Calculated properties

When KScF4 in No. 119 is calculated with GGA-PBE (remark: without LO-TO splitting), the highest zone-center phonon is 564 cm⁻¹.

When ZrTi2TaSi8 in No. 25 is calculated with MACE-MPA-0 (machine-learned potential), the volume is 15.0 Å³ per atom.

When ordered Sn0.125Si0.875 in No. 160 (+2% biaxial strain in the (0001) plane) is calculated with GGA-PBE, the volume is 22.8 Å³ per atom.

We ran GGA-PBEsol on ScCu2InO4 in No. 164 (+3% biaxial strain in the (0001) plane, other dimensions held) and found that its calculated smallest direct gap is 0.915 eV.

We ran r2SCAN meta-GGA on KPb2PCl2 in No. 187 and found that its electron effective mass is 0.57 electron masses.

When MnCoS2 in No. 166 (-1% uniaxial strain along [0001]) is calculated with GGA-PBEsol, the mean transverse strain is 0.304 %.

When GaAl2B3N6 in No. 156 (+4.5% shear strain between [11-20] and [1-100]) is calculated with r2SCAN meta-GGA (remark: doubtful), the electron effective mass is 0.68 electron masses.

We ran DFT-LDA on ordered ZrGe0.5Si0.5O4 in No. 35 (remark: doubtful: it includes the strain energy of another functional's geometry) and found that its formation energy is -3.05 eV per atom.

When L12-ordered Cu3Ag (+2% biaxial strain in the (001) plane) is calculated with AM05, the volume is 12.7 Å³ per atom.

When CaZnO2 in No. 156 is calculated with HSE06@PBE, the calculated band gap is 3.25 eV.

When InNO4 in No. 154 (-2% uniaxial strain along [11-20]) is calculated with GGA-PBE, the mean transverse strain is 0.502 %.

We ran SevenNet-0 (machine-learned potential) on CSi5 in No. 187 (+0.5% biaxial strain in the (0001) plane) and found that its energy relative to the unstrained cell is 0.358 meV/atom and its mean in-plane stress, positive in tension is 0.697 GPa.

We ran TPSS on Hf4CN3 in No. 65 (+2% biaxial strain in the (100) plane) and found that its density of states within about 0.2 eV of the Fermi level is 0.259 states/eV per atom.

When Cd5MgS6 in Cm is calculated with r2SCAN meta-GGA, the hole mass (harmonic mean over directions) is 0.420 m_e.

When VN in P63mc (on the lattice of AlN) is calculated with PET-MAD-S 1.6 (machine-learned potential), the lowest optical phonon at the zone centre (negative if imaginary) is 82.66 cm⁻¹.

We ran WC on chalcopyrite AgAlS2 in No. 122 and found that its formation energy is -0.77 eV per atom.